{"compound": "zinc blende gallium(III) arsenide", "system": "Si substituting for As paired with Zn substituting for Ga (SiAs–ZnGa), charge 0, atom: Ga with 1 Si at 2.38 Å and 3 As at 2.46 to 2.50 Å, 2.4 Å from the defect", "method": "r²SCAN ΔSCF", "remark": "such values missed their lab check, which had only other elements; one k-point can split like atoms by about 0.3 eV", "initial-state term of ΔEB(Ga 2p) (defective minus perfect crystal) [eV]": -0.31}